r2SCAN predicts that cubic ZnPd3 [Pm-3m, cubic] has a compression modulus of 171 GPa.
the study of doping limits (r2SCAN, against HSE06's band edges) gives rhombohedral CuLi4NaSb2 [R3m, rhombohedral] a CBM energy minus n-type Fermi-level pinning energy of 1.46 eV.
r2SCAN gives tetragonal Fe4NaAs2 [P42/mnm, tetragonal] an enthalpy of formation of -0.12 eV/atom.
r2SCAN gives monoclinic AlCa2SbO6 [P21/c, monoclinic] a calculated E_g of 4.13 eV.
r2SCAN+rVV10 gives triclinic La6TeI10 [P-1, triclinic] a net spin moment of 0.00 Bohr magnetons per atom.
r2SCAN gives LiMnPd14S16 [C2] a site magnetic moment (max.) of 3.83 Bohr magnetons, a net magnetization of 0.00 T and a magnetic energy difference ΔE = E_other − E_FM (lowest-energy other order) of -3 meV per magnetic atom.
r2SCAN+rVV10 predicts that the (1 1 1) surface of pyrochlore Ta2Pb2O7 [Fd-3m, cubic] has a surface formation energy of 0.85 J m⁻².
r2SCAN predicts that monoclinic IrAs2 [P2/c, monoclinic] has a mass density of 10.68 g/cm³, an energy above the lowest-energy combination of other phases of 23 meV per atom and a cohesive energy E_c of 4.81 eV/atom. Experimentally, IrAs2 (P21/c) has a density of 10.86 g/cm³ (300 K).
r2SCAN+rVV10 gives the (131) surface of As2Se5 [Fdd2] (remark: from the mean of two faces 0.6 eV apart) a depth of the conduction band minimum below the vacuum level in semilocal DFT of 3.69 eV and a semilocal ionization energy of 5.50 eV.
r2SCAN+U gives mullite-type Fe4Bi2O9 a mass density of 6.35 g/cm³ and an energy above the lowest-energy combination of other phases of 0 meV per atom. When it is measured, the density is 6.51 g/cm³ (orthorhombic, ceramic).
r2SCAN predicts that the (1 2 -1) surface of triclinic CrMg2N3 [P-1, triclinic] has a workfunction of 3.83 eV.
PBEsol gives the (10-10) surface of Pd8InB [P3m1] a surface formation energy of 1.72 J m⁻².
r2SCAN predicts that the (0001) surface of trigonal Hf2CSb2 [P-3m1, trigonal] has a surface formation energy of 0.06 J m⁻².
r2SCAN predicts that tetragonal Al2Fe3O2N [I-4m2, tetragonal] (remark: the magnetic order is undecided) has a site magnetic moment (max.) of 3.12 Bohr magnetons, a net magnetization of 1.14 T, an abs(P(E_F)) of 61 % and a magnetic energy difference ΔE = E_other − E_FM (lowest-energy other order) of 0.0 meV per magnetic atom.
an estimate of Ce³⁺'s light (r2SCAN+U ΔSCF and a learned potential's force constants) gives tetragonal Mg5Ba5Li4K6H30 [I-4, tetragonal] (remark: in a strongly distorted host) an estimated Stokes shift for trivalent cerium of 0.37 eV and an estimated FWHM of each of the two Ce³⁺ emission bands at room temperature of 325 meV.
r2SCAN gives the (10-10) surface of hexagonal InZnZr [P63/mmc, hexagonal] a workfunction of 4.49 eV.